the reaction Ir(MeCp)* + O* → Ir(cyclo[C(CH2)CHCHCHCH])* + OH* on Ir(100); r²SCAN+rVV10//rev-vdW-DF2 (remark: this method puts whole depositions too far uphill; an adsorbate's ring lies on the surface, and has nearly left its metal); reaction energy with each species adsorbed separately: -0.68 eV